Crystal & Space group & Case & Theory & Static dielectric constant \\
\hline
Na$_{2}$MgSiSe$_{4}$ & #121 & at the lattice parameters of Na$_{2}$CdSiSe$_{4}$ & N12 & 14 \\
Be$_{2}$C$_{3}$ & #58 & uniaxial [010] strain of +3.6% & r²SCAN & 14 \\
Ba$_{2}$CdH$_{6}$ & #225 & - & r2SCAN+D3(BJ) & 19 \\
LiZrIrSn & #216 & - & PBEsol & 28 \\